Na2LiTiF6 (space group P2_1/c) by r2SCAN+U → compression modulus 58 GPa
Lu3ScO6 (space group R-3) by r2SCAN meta-GGA → compression modulus 168 GPa
Y3GeN (space group P4/mbm) by DFT (PBEsol) → compression modulus 99 GPa
La3Nb8O24 (space group C2/m) by r2SCAN meta-GGA → compression modulus 193 GPa
SrCuO2(O2) (space group P-1) by r2SCAN+U → compression modulus 61 GPa
Ba4Mn3O10 (space group Cmce) by r2SCAN+U → compression modulus 111 GPa
Ba4Sn9Bi3 (space group P63/mmc) by r2SCAN+rVV10 → compression modulus 37 GPa
Cd2GeS4 (space group I-4) by r2SCAN+rVV10 → compression modulus 40 GPa